Cs2TiF6(110) [Fm-3m, cubic], 9.5 Å film; optB88-vdW; electron affinity 3.5 eV
SnGe3C2(11-20) [P3m1, trigonal], 3.6 Å film; r2SCAN; electron affinity 4.5 eV
Li2SrAg2P2 [R-3m], (10-11) surface, 7.4 Å film; rev-vdW-DF2; electron affinity 3.4 eV
BaCaSi [Pnma], (010) surface, 12.5 Å film; HSE06; electron affinity 2.3 eV
Sc2Te3(100) [Fddd, orthorhombic], 8.1 Å film; PBEsol; electron affinity 4.5 eV
Pb5Se2Te3(100) [Immm, orthorhombic], 8.9 Å film; HISS (remark: doubtful: the cells may differ in a second way, such as a distortion that only some of them made, so their differences needn't come from the stated change); electron affinity 3.6 eV
PtSnS(100) [Pca2_1, orthorhombic], 9.2 Å film; PBEsol; electron affinity 4.5 eV
Li2CaBr4 [C2/m], (010) surface, 8.5 Å film; HISS; electron affinity 2.1 eV
BaMgAsF, film with its surfaces parallel to the (100) planes, about 11 Å thick (on the ordered crystal's own axes), with Sb for the outermost As; HSE06; electron affinity 2.5 eV
BaMgS2(100) [Pnma, orthorhombic], 14.3 Å film; EV93; electron affinity 3.1 eV
Rb2KAt3(11-20) [P-3m1, trigonal], 7.8 Å film; BEEF-vdW; electron affinity 2.7 eV
Sn2GeSi [P21/m], (001) surface, 14.0 Å film, hydrogen-capped; PBEsol; electron affinity 4.1 eV
CsH2I [Pmmn], (100) surface, 10.8 Å film; PBEsol+D3(BJ); electron affinity 1.1 eV
CeS2(100) [P4/nmm, tetragonal], 4.0 Å film; PBEsol; electron affinity 5.5 eV
AlBiSe [P2_1/m, monoclinic], 2D sheet, 2 layers; LDA; electron affinity 3.8 eV
SiGe(001) [P4_122, tetragonal], 4.2 Å film, hydrogen-capped; PBEsol; electron affinity 3.0 eV
In4NP3(11-20) [P3m1, trigonal], 4.0 Å film; PBEsol+D3; electron affinity 3.4 eV
Cd3Zn2S3Te2 [Cm], (010) surface, 6.3 Å film; vdW-DF2; electron affinity 4.4 eV
NiVO4 [C2/c], (110) surface, 9.0 Å film; BLYP; electron affinity 7.0 eV
LuInI6 [C2], sheet, 1 layer; mBEEF; electron affinity 4.7 eV
Zn5S2SeTe2 [R3m], (11-20) surface, 6.0 Å film; HISS+SOC; electron affinity 3.1 eV
Sn2PtS4Se2, neutral S vacancy (site 2 of 4) in a sheet, 27-atom cell; SCAN+rVV10 (remark: doubtful); electron affinity 4.8 eV
MgCdZnS3(100) [Imm2, orthorhombic], 7.9 Å film; PBEsol; electron affinity 3.9 eV
ZnBr2, neutral Zn-on-Br antisite in a sheet, 36-atom cell; PBEsol (remark: doubtful); electron affinity 4.5 eV
MgCdZnTe3(010) [Imm2, orthorhombic], 11.2 Å film; HSE06; electron affinity 3.4 eV
AA-stacked graphite (C), 2D sheet, 2 layers; rMGGAC (remark: doubtful: the k-points may have missed a band edge, or a crossing of bands); electron affinity 4.0 eV [expt.: C (graphene, P6/mmm): electron affinity = 4.6 eV (monolayer)]
MgCN2(11-20) [R-3m, rhombohedral], 4.9 Å film; r2SCAN; electron affinity 1.7 eV
PbSnSTe(110) [P2_1/m, monoclinic], 11.0 Å film; TM; electron affinity 3.5 eV
Cd2Zn3SSe4(100) [C2, monoclinic], 13.7 Å film; r2SCAN; electron affinity 4.4 eV
Cu2HgGeSSe3 [Cm], (010) surface, 12.1 Å film; HSE06; electron affinity 4.8 eV
BeHgZnS3 [Imm2], (100) surface, 5.6 Å film; r2SCAN; electron affinity 4.0 eV
CdHg4SSe4(100) [I-4m2, tetragonal], 8.6 Å film; r2SCAN; electron affinity 4.7 eV